Simulation summary

| Compound | Symmetry | Theory | Remark | Energy of mixing from Rb2CdZrO4 and Cs2CdZrO4 in the I-4 structure [meV/atom] |
|---|---|---|---|---|
| CsRbCdZrO4 | I-4 | DFT-HSE06 | doubtful: it includes the strain energy of another functional's geometry | 9.593 |